Computed values

| compound | symmetry | system | method | remark | result |
|---|---|---|---|---|---|
| Ba6Al2Sb4SO17 | C2/m | - | HSE06 | - | density of states within about 0.4 eV of the Fermi level 0.056 states/eV per atom |
| Ga4Al4N5As3 | Cm, No. 8 | neutral V_Al (next to 4 N), 32 atoms per supercell | PBEsol | doubtful: a label or description may not fit the structure that was computed | mean outward shift of the defect site's first shell of neighbours 0.345 Å |
| 2H-niobium(IV) sulfide | - | Gd_Nb, 1 of 8 replaced | r2SCAN+D3(BJ) | doubtful | net spin moment of the cell 4.178 μB |
| BaMg2AgGe | I4mm, No. 107 | neutral V_Ge, 25 atoms per supercell | r2SCAN | - | mean outward shift of the defect site's first shell of neighbours 0.139 Å; largest shift of a host atom 0.224 Å |
| Mg2Ta2O7 (010) | P-1, No. 2 | d_slab = 5.1 Å | HSE06 | - | mean distance to the nearest neighbour 1.895 Å; distance between the film's outermost nuclei 4.080 Å; shortest distance between two atoms 1.826 Å |
| NiAgCu2 | P4/mmm, No. 123 | Fe_Ni, 1 of 8 replaced | r2SCAN+rVV10 | - | substitution energy 0.3 eV |
| NiWO4 | P21/c | (001) surface, 10.0 Å film | PBEsol+U | - | largest spin moment on one atom 1.728 μB |
| Ta5Mo3 | P4/mmm, No. 123 | - | PBEsol | - | formation energy -0.2 eV per atom |
| RuCo2PtAl4 | - | (11-20) slab, slab thickness ca. 8 Å, Miller indices {110} in the underlying cubic lattice, Si substitution at the outermost Al positions | r2SCAN | doubtful | work function 4.9 eV |
| As7P | P1, No. 1 | - | rVV10 | - | formation energy 0.0 eV per atom |
| Ta2NbMo2S10 | P1, No. 1 | Sb_S (site 5 of 10), 1 of 20 replaced | HSE06+D3(BJ) | - | substitution energy 2.5 eV |
| YPtSi | Pnma, No. 62 | neutral Pt_Si, 24 atoms per supercell | HSE06 | - | density of states within about 0.4 eV of the Fermi level 0.368 states/eV per atom |
| YNbAsO (100) | P4/nmm, No. 129 | d_slab = 3.9 Å | PBEsol | - | density of states within about 0.2 eV of the Fermi level 0.523 states/eV per atom |
| PdAg2F5 | P-1 | - | PBEsol+DMFT | - | largest lasting moment of a d shell in the paramagnet 1.666 μB; largest instantaneous moment of a d shell 1.756 μB |
| YNiAl3 (001) | Pnma, No. 62 | d_slab = 15.8 Å | HSEsol | - | calculated band gap 0.0 eV |
| Ge4SSe3 | Pm, No. 6 | neutral V_S (site 1 of 2), 32-atom supercell, elemental reference states | r2SCAN+rVV10 | - | formation energy 2.7 eV |